DFT results

YMgAlSe4 (Imma), Zr on Y's site; HSE; (+1/0) CTL above the VBM: 1.36 eV; (+1/0) CTL below the CBM: 0.03 eV
beta-Ga2O3 (C2/m), Sn on Ga's site next to a vacancy of Ga; HSE (remark: Sn_Ga–v_Ga can rearrange into a lower defect); (0/-2) CTL above the VBM: 1.75 eV; (0/-2) CTL below the CBM: 2.43 eV
RbNdMo2O8 (Pbcn), interstitial H; r2SCAN with HSE06 band edges; zero-phonon transition energy for hole capture by the q = 0 defect: 3.93 eV; relaxation energy for hole capture in charge state 0: 1.08 eV; mean phonon energy E_ph for capture of a hole by the 0 charge state: 85 meV; classical activation barrier to radiationless hole capture at a centre of charge 0: 1.88 eV; free-to-bound emission peak (radiative hole capture, initial q = 0): 2.85 eV; emission bandwidth at 300 K for hole capture by a center of charge 0: 0.74 eV
Ga2Si2O7 (P21/c); r2SCAN with HSE06 band edges (remark: only lower bounds); p-type pinning energy E_pin(p) − E_VBM: 1.33 eV; n-type Fermi-level limit below the conduction band edge: 0.46 eV
cassiterite (tin dioxide), Li atom occupying a Sn lattice site (LiSn); DD-RSH-CAM (remark: further charges may be stable); (-1/-2) CTL above the VBM: 2.93 eV; (-1/-2) CTL below the CBM: 1.21 eV; (-2/-3) CTL above the VBM: 3.19 eV; (-2/-3) CTL below the CBM: 0.96 eV
AgAlSiSe4 (I-4), Se-on-Al antisite (SeAl); r2SCAN+rVV10 with HSE06 band edges (remark: further charges may be stable); ZPL energy for electron capture by the 0 charge state: 1.67 eV; structural relaxation energy after a defect of charge 0 captures an electron: 0.37 eV; average vibrational quantum for electron capture by a centre of charge 0: 31 meV; lower-bound estimate of the Huang–Rhys parameter S for electron trapping in charge state 0: 11.9; classical energy barrier to non-radiative electron capture by the defect in charge state 0: 1.16 eV; PL band maximum ħω_max for radiative capture of a CBM electron in charge state 0: 1.30 eV
CrPd5As (001) surface (P4/mmm), top layer As, then 2 Pd; r²SCAN; work function φ: 4.79 eV
strontium magnesium fluoride (Cmc21), Li atom occupying a Sr lattice site (LiSr), Δμ at the growth limit of lowest defect ΔH_f; r2SCAN with HSE06 band edges (remark: further charges may be stable); ΔE_f(q = +1) with the Fermi energy at the VBM: 1.26 eV; ΔE_f(q = 0) with the Fermi energy at the VBM: 0.98 eV; ΔE_f(q = -1) with the Fermi energy at the VBM: 3.68 eV
pyrochlore yttrium pyrogermanate (Fd-3m), N atom occupying an O lattice site (NO), 48f site at (0.42, 0.12, 0.12); HSE (remark: further charges may be stable); (+3/0) CTL above the VBM: 1.56 eV; (+3/0) CTL below the CBM: 3.62 eV; (0/-1) CTL above the VBM: 2.30 eV; (0/-1) CTL below the CBM: 2.89 eV
half-Heusler DyNiBi (100) surface, top layer Ni, then DyBi, from the bulk band edges; HSE (remark: 4f levels left out); ionization potential (IP): 3.71 eV
K2Pb(OH)6 (R-3), O vacancy; r2SCAN with HSE06 band edges (remark: further charges may be stable); zero-phonon transition energy for hole capture by the q = +1 defect: 2.13 eV; relaxation energy for hole capture in charge state +1: 1.40 eV; mean phonon energy E_ph for capture of a hole by the +1 charge state: 78 meV; classical activation barrier to radiationless hole capture at a centre of charge +1: 0.09 eV
CoBe5 (F-43m), (110) surface, ending in CoBe3 over 2 Be; r²SCAN; work function φ: 4.49 eV
rutile (titanium dioxide), defect pair of a Ga atom occupying a Ti lattice site and a Mg atom occupying a Ti lattice site (GaTi–MgTi); HSE (remark: sensitive to the host's soft mode; Ga_Ti–Mg_Ti(0) may not be converged); (0/-3) CTL above the VBM: 0.38 eV; (0/-3) CTL below the CBM: 3.00 eV
Ni2NbSn (Fm-3m), (111) surface, ending in Ni over Nb; r²SCAN; work function φ: 4.89 eV
AgZn2GaO4 (I-42m), N atom occupying an O lattice site (NO); r2SCAN with HSE06 band edges (remark: further charges may be stable); number of unpaired electrons in the +1 charge state: 0.00; number of unpaired electrons in the 0 charge state: 1
PbAs2O6 (P-31m), interstitial Pb; HSE (remark: further charges may be stable); (+2/+1) CTL above the VBM: 3.01 eV; (+2/+1) CTL below the CBM: 0.85 eV; (+1/0) CTL above the VBM: 3.30 eV; (+1/0) CTL below the CBM: 0.56 eV